Relaxed structures from a DFT study of B substituting for Si at the coincidence interface of C54 TiSi2(001) with N-terminated TiN(111)

They can include metastable forms and reference structures, such as a clean host or a free molecule. Learned potentials proposed many of the starting structures, and made any amorphous part.

A periodic cell (BN76Si79Ti97), relaxed in r2SCAN with the first 59 atoms held:
253
Lattice="11.873 4.1324 0 2.3153 12.3972 0 0.3063 0.0938 21.0042" pbc="T T T"
Ti 1.578 0.713 17.341
Ti 7.681 5.336 17.333
Ti 9.275 7.725 17.336
Ti 6.421 7.929 17.324
Ti 3.5 8.15 17.324
Ti 5.175 10.5 17.3
Ti 6.746 12.921 17.267
Ti 6.043 2.951 17.36
Ti 3.167 3.127 17.389
Ti 10.599 5.1 17.385
Ti 4.798 5.538 17.368
Ti 1.856 5.755 17.435
Ti 12.162 7.48 17.368
Ti 10.864 10.109 17.398
Ti 7.993 10.312 17.367
Ti 2.295 10.737 17.427
Ti 12.488 12.507 17.434
Ti 9.603 12.75 17.401
Ti 11.27 15.127 17.386
N 4.554 2.164 18.408
N 10.671 6.753 18.432
N 7.794 7.007 18.414
N 2.052 7.411 18.446
N 1.678 2.338 18.463
N 6.182 4.607 18.523
N 6.521 9.55 18.486
N 5.36 12.186 18.52
N 9.073 4.479 18.644
N 9.327 9.389 18.632
N 3.772 9.729 18.599
N 10.901 11.841 18.568
N 8.017 12.063 18.587
N 9.78 14.42 18.577
N 14.333 16.489 18.624
N 12.162 9.112 18.674
N 12.675 14.261 18.685
N 3.288 4.793 19.037
N 4.884 7.175 19.005
Ti 4.228 11.303 19.947
Si 6.691 12.444 19.869
Si 4.202 8.616 19.964
Ti 9.151 11.1 19.983
Si 9.044 5.598 20.117
Ti 6.818 7.095 20.14
Ti 11.35 15.359 20.13
Si 1.913 1.937 20.195
Ti 4.386 2.995 20.168
Si 6.701 4.378 20.225
Si 4.327 5.831 20.167
Ti 11.506 7.205 20.189
Si 9.211 8.439 20.199
Si 6.61 9.917 20.213
Si 9.079 14.273 20.209
Si 11.72 4.642 20.271
Ti 1.909 7.104 20.342
Si 11.635 9.757 20.302
Si 11.436 12.152 20.262
Si 13.279 13.705 20.264
Si 2.072 4.324 20.4
Ti 2.787 9.048 1.204
Si 7.55 11.807 1.224
Ti 5.235 13.239 1.177
Ti 9.971 4.931 1.29
Ti 5.222 4.974 1.31
Si 5.187 7.694 1.309
Ti 7.58 9.048 1.252
Si 9.97 10.418 1.349
Si 5.207 10.564 1.274
Si 2.751 11.765 1.28
Ti 9.931 13.184 1.275
Si 12.341 14.66 1.341
Si 0.554 2.247 1.423
Si 5.269 2.234 1.403
Si 7.543 3.529 1.373
Si 2.877 3.572 1.407
Si 2.92 6.31 1.37
Si 7.676 6.341 1.369
Si 9.935 7.633 1.391
Ti 12.388 9.071 1.465
Si 12.272 11.746 1.507
Si 2.801 7.679 3.448
Ti 5.209 9.102 3.401
Si 2.881 10.467 3.427
Si 7.626 10.473 3.363
Si 5.136 11.85 3.375
Ti 0.493 0.783 3.468
Si 2.895 2.184 3.463
Si 5.159 3.541 3.511
Si 9.903 3.549 3.487
Ti 7.582 4.937 3.517
Ti 2.836 4.952 3.531
Si 10.012 6.323 3.493
Si 5.249 6.375 3.482
Si 7.589 7.658 3.46
Ti 9.989 9.047 3.502
Si 9.95 11.777 3.488
Ti 7.547 13.19 3.472
Ti 12.309 13.231 3.498
Si 9.945 14.599 3.497
Si 12.302 7.649 3.554
Si 12.391 10.485 3.584
Si 6.434 8.396 5.518
Si 1.813 8.59 5.541
Si 8.75 9.779 5.547
Ti 6.405 11.177 5.481
Si 3.934 1.448 5.639
Si 8.8 4.24 5.642
Si 11.117 5.451 5.582
Si 6.318 5.583 5.643
Si 4.01 9.793 5.561
Si 4.059 12.514 5.593
Si 8.802 12.533 5.6
Ti 13.495 15.251 5.612
Ti 1.624 2.816 5.653
Ti 6.363 2.869 5.708
Si 4.02 4.289 5.692
Si 1.552 5.464 5.665
Ti 8.811 6.978 5.678
Ti 4.012 7.07 5.674
Si 11.197 8.468 5.67
Ti 11.165 11.083 5.739
Si 11.099 13.855 5.66
Si 11.082 6.843 7.515
Si 1.762 7.225 7.463
Si 6.303 9.758 7.517
Si 8.416 8.527 7.63
Ti 6.32 7.056 7.718
Ti 8.728 11.059 7.72
Si 4.585 2.934 7.763
Si 11.23 4.109 7.754
Si 3.777 5.796 7.808
Ti 3.99 11.153 7.755
Si 11.015 12.583 7.78
Si 8.8 13.759 7.82
Ti 11.104 15.249 7.821
Si 2.283 1.465 7.925
Si 1.772 3.98 7.883
Si 6.586 4.426 7.894
Si 8.729 5.525 7.856
Si 6.404 12.187 7.856
Si 13.479 13.977 7.853
Si 4.226 8.665 8.069
Si 11.469 10.216 8.297
Si 9.634 9.295 9.504
Si 8.058 7.008 9.554
B 3.751 9.99 9.726
Ti 1.889 5.796 9.825
Si 7.43 10.851 9.843
Si 5.74 8.231 9.871
Ti 12.511 12.52 9.93
Ti 6.094 2.912 10.004
Ti 3.174 3.065 9.961
Ti 10.484 5.111 9.951
Ti 4.978 5.547 10.002
Ti 12.105 7.585 9.957
Si 3.879 12.231 9.957
Ti 9.657 12.647 9.99
Si 11.326 15.138 10.268
N 6.565 9.564 10.797
N 12.017 4.2 11.04
N 3.344 4.837 11.016
N 4.578 2.216 11.114
N 1.667 2.481 11.135
N 10.701 6.739 11.117
N 5.004 7.239 11.133
N 1.999 7.426 11.068
N 12.332 9.148 11.138
N 3.62 9.801 11.121
N 8.1 11.917 11.107
N 9.836 14.39 11.149
N 9.12 4.285 11.198
N 6.224 4.572 11.167
N 9.413 9.376 11.224
N 11.026 11.818 11.155
N 5.144 12.22 11.184
N 12.557 14.188 11.173
N 7.849 6.976 11.25
Ti 3.072 1.502 12.299
Ti 12.14 5.857 12.348
Ti 9.262 6.029 12.342
Ti 3.364 6.515 12.26
Ti 10.829 8.409 12.33
Ti 2.132 9.054 12.282
Ti 12.348 10.808 12.313
Ti 6.57 11.321 12.334
Ti 8.201 13.655 12.324
Ti 7.537 3.681 12.405
Ti 4.668 3.914 12.397
Ti 1.875 4.141 12.359
Ti 6.341 6.217 12.396
Ti 7.929 8.655 12.355
Ti 4.995 8.87 12.394
Ti 9.556 11.037 12.371
Ti 3.721 11.479 12.438
Ti 12.836 15.796 12.443
Ti 11.108 13.422 12.48
N 1.572 0.763 13.632
N 6.057 2.927 13.617
N 3.176 3.155 13.626
N 10.604 5.098 13.613
N 7.713 5.312 13.635
N 4.786 5.556 13.611
N 1.915 5.782 13.611
N 12.2 7.516 13.61
N 9.303 7.709 13.602
N 6.413 7.93 13.592
N 3.513 8.143 13.583
N 10.905 10.096 13.635
N 8.006 10.319 13.575
N 5.137 10.531 13.598
N 2.265 10.711 13.646
N 12.516 12.485 13.626
N 9.613 12.71 13.632
N 6.737 12.939 13.595
N 11.281 15.109 13.665
Ti 4.558 2.224 14.842
Ti 7.772 6.98 14.84
Ti 4.915 7.197 14.829
Ti 6.515 9.588 14.849
Ti 8.148 11.962 14.828
Ti 5.244 12.188 14.83
Ti 1.674 2.436 14.876
Ti 11.929 4.153 14.91
Ti 9.078 4.371 14.879
Ti 6.178 4.588 14.918
Ti 3.306 4.831 14.891
Ti 10.673 6.759 14.872
Ti 2.034 7.409 14.897
Ti 12.288 9.167 14.879
Ti 9.403 9.389 14.854
Ti 3.635 9.823 14.858
Ti 11.021 11.769 14.933
Ti 12.664 14.159 14.904
Ti 9.771 14.383 14.883
N 6.643 11.251 16.05
N 3.06 1.489 16.077
N 7.574 3.647 16.123
N 4.664 3.88 16.125
N 1.798 4.101 16.133
N 12.069 5.82 16.114
N 9.184 6.045 16.117
N 6.27 6.253 16.11
N 3.403 6.471 16.144
N 10.788 8.456 16.108
N 7.893 8.652 16.077
N 5.022 8.845 16.071
N 2.138 9.074 16.149
N 9.502 11.056 16.143
N 3.77 11.461 16.124
N 8.259 13.669 16.079
N 12.401 10.83 16.162
N 11.134 13.449 16.153
N 12.773 15.818 16.154

A periodic cell (BN76Si79Ti97), relaxed in r2SCAN with the first 59 atoms held:
253
Lattice="11.873 4.1324 0 2.3153 12.3972 0 0.3063 0.0938 21.0042" pbc="T T T"
Ti 1.578 0.713 17.341
Ti 7.681 5.336 17.333
Ti 9.275 7.725 17.336
Ti 6.421 7.929 17.324
Ti 3.5 8.15 17.324
Ti 5.175 10.5 17.3
Ti 6.746 12.921 17.267
Ti 6.043 2.951 17.36
Ti 3.167 3.127 17.389
Ti 10.599 5.1 17.385
Ti 4.798 5.538 17.368
Ti 1.856 5.755 17.435
Ti 12.162 7.48 17.368
Ti 10.864 10.109 17.398
Ti 7.993 10.312 17.367
Ti 2.295 10.737 17.427
Ti 12.488 12.507 17.434
Ti 9.603 12.75 17.401
Ti 11.27 15.127 17.386
N 4.554 2.164 18.408
N 10.671 6.753 18.432
N 7.794 7.007 18.414
N 2.052 7.411 18.446
N 1.678 2.338 18.463
N 6.182 4.607 18.523
N 6.521 9.55 18.486
N 5.36 12.186 18.52
N 9.073 4.479 18.644
N 9.327 9.389 18.632
N 3.772 9.729 18.599
N 10.901 11.841 18.568
N 8.017 12.063 18.587
N 9.78 14.42 18.577
N 14.333 16.489 18.624
N 12.162 9.112 18.674
N 12.675 14.261 18.685
N 3.288 4.793 19.037
N 4.884 7.175 19.005
Ti 4.228 11.303 19.947
Si 6.691 12.444 19.869
Si 4.202 8.616 19.964
Ti 9.151 11.1 19.983
Si 9.044 5.598 20.117
Ti 6.818 7.095 20.14
Ti 11.35 15.359 20.13
Si 1.913 1.937 20.195
Ti 4.386 2.995 20.168
Si 6.701 4.378 20.225
Si 4.327 5.831 20.167
Ti 11.506 7.205 20.189
Si 9.211 8.439 20.199
Si 6.61 9.917 20.213
Si 9.079 14.273 20.209
Si 11.72 4.642 20.271
Ti 1.909 7.104 20.342
Si 11.635 9.757 20.302
Si 11.436 12.152 20.262
Si 13.279 13.705 20.264
Si 2.072 4.324 20.4
Ti 2.79 9.056 1.2
Si 7.556 11.815 1.228
Ti 5.241 13.245 1.178
Ti 9.976 4.94 1.288
Ti 5.229 4.987 1.308
Si 5.192 7.705 1.306
Ti 7.587 9.059 1.257
Si 9.973 10.433 1.342
Si 5.21 10.568 1.272
Si 2.76 11.773 1.272
Ti 9.938 13.195 1.275
Si 12.343 14.67 1.338
Si 5.274 2.243 1.407
Si 0.555 2.259 1.411
Si 7.548 3.544 1.371
Si 2.888 3.588 1.4
Si 2.927 6.324 1.366
Si 7.681 6.36 1.377
Si 9.939 7.639 1.383
Ti 12.394 9.084 1.457
Si 12.279 11.759 1.504
Ti 0.501 0.795 3.445
Si 2.898 2.2 3.444
Ti 5.227 9.112 3.405
Si 2.879 10.479 3.405
Si 7.633 10.482 3.373
Si 5.161 11.851 3.37
Si 5.173 3.562 3.507
Si 9.909 3.558 3.488
Ti 7.593 4.948 3.518
Ti 2.846 4.968 3.518
Si 10.003 6.338 3.489
Si 5.267 6.395 3.482
Si 2.811 7.692 3.451
Si 7.573 7.672 3.479
Si 12.301 7.668 3.533
Ti 9.999 9.058 3.478
Si 9.968 11.791 3.484
Ti 7.558 13.201 3.48
Ti 12.32 13.245 3.492
Si 9.96 14.614 3.496
Si 12.404 10.498 3.574
Si 1.823 8.595 5.539
Si 3.997 9.811 5.523
Si 8.813 9.812 5.51
Ti 6.434 11.179 5.509
Si 4.083 12.54 5.527
Si 3.957 1.548 5.619
Ti 1.624 2.841 5.607
Si 8.815 4.261 5.649
Si 1.552 5.464 5.647
Si 11.127 5.478 5.554
Si 6.316 5.572 5.636
Si 6.424 8.505 5.586
Si 8.815 12.545 5.607
Ti 13.518 15.273 5.616
Ti 6.381 2.876 5.708
Si 4.013 4.269 5.689
Ti 8.81 7.007 5.682
Ti 4.032 7.083 5.676
Si 11.19 8.488 5.663
Ti 11.193 11.1 5.736
Si 11.115 13.871 5.663
Si 1.69 7.203 7.442
B 6.363 9.766 7.35
Si 11.107 6.864 7.492
Si 8.202 8.664 7.542
Si 11.236 4.183 7.733
Ti 6.347 7.028 7.703
Ti 8.767 11.059 7.703
Ti 4.018 11.258 7.657
Si 2.477 1.53 7.764
Si 4.668 2.911 7.783
Si 3.734 5.774 7.799
Si 4.555 8.759 7.793
Si 11.073 12.59 7.784
Si 8.845 13.744 7.82
Ti 11.125 15.267 7.831
Si 1.717 3.949 7.869
Si 6.624 4.424 7.901
Si 8.745 5.551 7.855
Si 13.445 14.037 7.882
Si 6.397 11.841 7.999
Si 11.412 10.184 8.308
Si 8.152 7.089 9.538
Si 9.547 9.243 9.488
Si 3.315 9.741 9.539
Ti 1.872 5.789 9.819
Ti 3.184 3.072 9.945
Si 5.773 8.202 9.854
Si 7.463 10.826 9.869
Si 3.895 12.262 9.942
Ti 12.572 12.538 9.905
Ti 6.107 2.9 10.006
Ti 10.492 5.103 9.956
Ti 4.975 5.535 9.993
Ti 12.105 7.575 9.967
Ti 9.695 12.635 9.992
Si 11.336 15.134 10.278
N 6.561 9.546 10.774
N 12.019 4.19 11.034
N 3.341 4.831 11.009
N 4.577 2.209 11.11
N 1.669 2.47 11.11
N 10.703 6.734 11.12
N 5 7.234 11.112
N 2.007 7.413 11.09
N 12.327 9.143 11.135
N 8.116 11.909 11.11
N 9.124 4.279 11.204
N 6.226 4.565 11.16
N 7.851 6.975 11.234
N 9.412 9.379 11.227
N 11.034 11.815 11.179
N 5.139 12.21 11.184
N 12.553 14.187 11.203
N 9.842 14.381 11.152
N 3.606 9.788 11.253
Ti 3.071 1.5 12.291
Ti 9.256 6.025 12.336
Ti 3.363 6.503 12.259
Ti 10.827 8.407 12.33
Ti 2.103 9.037 12.34
Ti 12.346 10.803 12.304
Ti 6.567 11.319 12.341
Ti 8.202 13.649 12.32
Ti 7.532 3.677 12.406
Ti 4.669 3.909 12.393
Ti 1.876 4.133 12.354
Ti 12.139 5.852 12.355
Ti 6.345 6.214 12.385
Ti 7.933 8.642 12.361
Ti 4.984 8.86 12.397
Ti 9.554 11.027 12.379
Ti 3.718 11.465 12.431
Ti 11.1 13.418 12.482
Ti 12.834 15.799 12.46
N 1.571 0.76 13.632
N 6.056 2.924 13.615
N 3.176 3.15 13.622
N 10.602 5.1 13.616
N 7.711 5.309 13.632
N 4.788 5.551 13.607
N 1.914 5.774 13.613
N 12.201 7.512 13.609
N 9.302 7.705 13.602
N 6.411 7.923 13.591
N 3.512 8.129 13.598
N 10.905 10.089 13.638
N 8.005 10.315 13.576
N 5.136 10.525 13.602
N 12.505 12.474 13.644
N 9.609 12.707 13.636
N 6.735 12.935 13.593
N 2.26 10.71 13.664
N 11.278 15.106 13.672
Ti 4.558 2.219 14.836
Ti 7.77 6.976 14.84
Ti 4.919 7.186 14.838
Ti 6.518 9.583 14.848
Ti 8.144 11.959 14.831
Ti 5.241 12.188 14.829
Ti 1.675 2.436 14.877
Ti 11.929 4.152 14.916
Ti 9.078 4.372 14.88
Ti 6.177 4.586 14.915
Ti 3.307 4.824 14.89
Ti 10.67 6.756 14.869
Ti 2.032 7.398 14.91
Ti 12.287 9.16 14.88
Ti 9.398 9.386 14.858
Ti 3.636 9.82 14.864
Ti 11.02 11.767 14.934
Ti 12.657 14.154 14.917
Ti 9.768 14.383 14.888
N 6.641 11.249 16.049
N 3.059 1.488 16.076
N 7.574 3.647 16.124
N 4.665 3.876 16.124
N 1.799 4.1 16.133
N 12.068 5.821 16.113
N 9.185 6.044 16.118
N 6.272 6.249 16.112
N 3.403 6.466 16.146
N 10.787 8.453 16.108
N 7.892 8.649 16.079
N 5.023 8.841 16.073
N 9.499 11.054 16.146
N 3.77 11.46 16.127
N 8.257 13.668 16.079
N 2.137 9.071 16.152
N 12.398 10.825 16.165
N 11.13 13.447 16.157
N 12.772 15.818 16.156

A periodic cell (BN76Si79Ti97), relaxed in r2SCAN with the first 59 atoms held:
253
Lattice="11.873 4.1324 0 2.3153 12.3972 0 0.3063 0.0938 21.0042" pbc="T T T"
Ti 1.578 0.713 17.341
Ti 7.681 5.336 17.333
Ti 9.275 7.725 17.336
Ti 6.421 7.929 17.324
Ti 3.5 8.15 17.324
Ti 5.175 10.5 17.3
Ti 6.746 12.921 17.267
Ti 6.043 2.951 17.36
Ti 3.167 3.127 17.389
Ti 10.599 5.1 17.385
Ti 4.798 5.538 17.368
Ti 1.856 5.755 17.435
Ti 12.162 7.48 17.368
Ti 10.864 10.109 17.398
Ti 7.993 10.312 17.367
Ti 2.295 10.737 17.427
Ti 12.488 12.507 17.434
Ti 9.603 12.75 17.401
Ti 11.27 15.127 17.386
N 4.554 2.164 18.408
N 10.671 6.753 18.432
N 7.794 7.007 18.414
N 2.052 7.411 18.446
N 1.678 2.338 18.463
N 6.182 4.607 18.523
N 6.521 9.55 18.486
N 5.36 12.186 18.52
N 9.073 4.479 18.644
N 9.327 9.389 18.632
N 3.772 9.729 18.599
N 10.901 11.841 18.568
N 8.017 12.063 18.587
N 9.78 14.42 18.577
N 14.333 16.489 18.624
N 12.162 9.112 18.674
N 12.675 14.261 18.685
N 3.288 4.793 19.037
N 4.884 7.175 19.005
Ti 4.228 11.303 19.947
Si 6.691 12.444 19.869
Si 4.202 8.616 19.964
Ti 9.151 11.1 19.983
Si 9.044 5.598 20.117
Ti 6.818 7.095 20.14
Ti 11.35 15.359 20.13
Si 1.913 1.937 20.195
Ti 4.386 2.995 20.168
Si 6.701 4.378 20.225
Si 4.327 5.831 20.167
Ti 11.506 7.205 20.189
Si 9.211 8.439 20.199
Si 6.61 9.917 20.213
Si 9.079 14.273 20.209
Si 11.72 4.642 20.271
Ti 1.909 7.104 20.342
Si 11.635 9.757 20.302
Si 11.436 12.152 20.262
Si 13.279 13.705 20.264
Si 2.072 4.324 20.4
Ti 2.79 9.048 1.205
Si 7.553 11.8 1.238
Ti 5.237 13.237 1.182
Ti 9.974 4.934 1.291
Ti 5.225 4.976 1.308
Si 5.192 7.694 1.31
Ti 7.585 9.05 1.256
Si 5.209 10.561 1.274
Si 2.756 11.765 1.28
Ti 9.935 13.183 1.276
Si 12.343 14.663 1.338
Si 0.553 2.249 1.418
Si 5.271 2.229 1.405
Si 7.547 3.531 1.368
Si 2.882 3.579 1.404
Si 2.923 6.314 1.369
Si 7.679 6.341 1.367
Si 9.938 7.637 1.395
Si 9.974 10.419 1.351
Ti 12.392 9.075 1.462
Si 12.277 11.747 1.507
Ti 5.228 9.097 3.404
Si 2.891 10.461 3.423
Si 7.65 10.466 3.383
Si 5.163 11.843 3.376
Ti 0.5 0.787 3.464
Si 2.899 2.19 3.454
Si 5.173 3.545 3.503
Si 9.914 3.549 3.488
Ti 7.59 4.931 3.513
Ti 2.837 4.956 3.527
Si 10.002 6.328 3.501
Si 5.259 6.374 3.481
Si 7.601 7.645 3.461
Si 2.81 7.682 3.456
Si 12.293 7.657 3.546
Ti 9.984 9.053 3.51
Si 9.964 11.774 3.497
Ti 7.561 13.19 3.486
Ti 12.32 13.235 3.49
Si 9.954 14.6 3.487
Si 12.385 10.486 3.584
Si 6.473 8.39 5.512
Si 1.815 8.582 5.541
Ti 6.441 11.181 5.498
Si 3.947 1.502 5.629
Ti 1.629 2.824 5.628
Si 8.816 4.239 5.636
Si 11.119 5.473 5.575
Si 6.322 5.563 5.638
Si 8.768 9.724 5.628
Si 4.036 9.777 5.553
Si 4.086 12.522 5.553
Si 8.828 12.517 5.615
Si 11.111 13.872 5.64
Ti 13.524 15.263 5.614
Ti 6.375 2.853 5.702
Si 4.022 4.243 5.67
Si 1.546 5.464 5.667
Ti 4.017 7.041 5.682
Ti 8.817 6.986 5.712
Si 11.204 8.478 5.658
Ti 11.176 11.09 5.753
Si 11.032 6.858 7.533
Si 1.717 7.177 7.455
Si 6.434 9.709 7.514
Si 11.255 4.157 7.748
Ti 6.369 7.03 7.708
Ti 4.037 11.217 7.684
Si 4.645 2.905 7.779
Si 8.746 5.482 7.837
Si 3.741 5.654 7.795
Ti 8.804 11.041 7.764
Si 11.07 12.646 7.76
Si 8.826 13.747 7.825
Ti 11.123 15.249 7.827
Si 2.392 1.554 7.853
Si 1.653 3.973 7.879
Si 6.605 4.4 7.883
Si 8.643 8.494 7.896
Si 4.312 8.581 7.856
Si 13.456 14.018 7.861
Si 6.446 12.089 7.953
Si 11.291 10.391 8.496
Si 8.058 6.914 9.56
Si 3.253 9.737 9.573
B 9.411 9.81 9.635
Ti 1.836 5.786 9.82
Si 5.759 8.209 9.846
Ti 3.203 3.101 9.949
Ti 10.465 5.114 9.944
Si 7.452 10.831 9.86
Si 3.883 12.273 9.947
Ti 12.585 12.552 9.903
Ti 6.107 2.908 10.007
Ti 4.984 5.549 9.996
Ti 12.157 7.505 10.004
Ti 9.7 12.633 9.989
Si 11.329 15.135 10.281
N 6.545 9.553 10.773
N 12.014 4.195 11.039
N 3.339 4.846 11.019
N 9.42 9.424 11.035
N 4.575 2.223 11.115
N 1.679 2.475 11.124
N 10.699 6.741 11.11
N 4.998 7.242 11.12
N 2.001 7.419 11.093
N 12.318 9.126 11.119
N 8.097 11.934 11.104
N 9.115 4.282 11.206
N 6.224 4.573 11.163
N 7.85 6.973 11.247
N 11.041 11.835 11.19
N 5.133 12.215 11.183
N 12.549 14.197 11.21
N 9.839 14.388 11.155
N 3.604 9.795 11.273
Ti 3.067 1.506 12.292
Ti 9.26 6.028 12.344
Ti 3.357 6.515 12.255
Ti 10.801 8.428 12.284
Ti 7.945 8.665 12.306
Ti 12.341 10.806 12.306
Ti 6.563 11.326 12.339
Ti 8.199 13.651 12.317
Ti 7.53 3.683 12.411
Ti 4.669 3.917 12.399
Ti 1.869 4.139 12.365
Ti 12.124 5.849 12.371
Ti 6.342 6.223 12.396
Ti 4.994 8.869 12.396
Ti 2.098 9.045 12.353
Ti 9.55 11.033 12.356
Ti 3.718 11.468 12.436
Ti 11.095 13.423 12.483
Ti 12.834 15.806 12.455
N 1.571 0.766 13.634
N 6.055 2.928 13.617
N 3.173 3.155 13.622
N 10.6 5.105 13.621
N 7.71 5.314 13.636
N 4.787 5.557 13.609
N 1.91 5.78 13.611
N 12.19 7.523 13.597
N 9.301 7.719 13.58
N 6.421 7.936 13.581
N 3.515 8.133 13.601
N 10.898 10.092 13.619
N 8.006 10.317 13.556
N 5.136 10.53 13.604
N 12.502 12.477 13.646
N 9.606 12.708 13.632
N 6.735 12.938 13.593
N 2.258 10.715 13.667
N 11.276 15.11 13.675
Ti 4.556 2.223 14.835
Ti 7.775 6.988 14.827
Ti 4.919 7.189 14.839
Ti 9.398 9.391 14.842
Ti 6.522 9.587 14.841
Ti 8.145 11.957 14.826
Ti 5.24 12.192 14.83
Ti 1.676 2.441 14.877
Ti 11.928 4.158 14.914
Ti 9.081 4.377 14.88
Ti 6.178 4.59 14.92
Ti 3.305 4.829 14.889
Ti 10.668 6.77 14.859
Ti 2.03 7.399 14.913
Ti 12.28 9.164 14.871
Ti 3.637 9.821 14.865
Ti 11.015 11.767 14.925
Ti 12.655 14.157 14.921
Ti 9.763 14.386 14.889
N 6.641 11.25 16.048
N 3.057 1.491 16.076
N 7.575 3.648 16.123
N 4.664 3.878 16.125
N 1.795 4.104 16.131
N 12.066 5.825 16.11
N 9.186 6.049 16.116
N 6.276 6.254 16.109
N 3.404 6.469 16.145
N 10.784 8.458 16.104
N 7.894 8.653 16.074
N 5.026 8.844 16.071
N 9.498 11.054 16.142
N 3.769 11.462 16.127
N 8.255 13.668 16.079
N 2.136 9.072 16.152
N 12.395 10.826 16.164
N 11.128 13.446 16.156
N 12.771 15.82 16.156
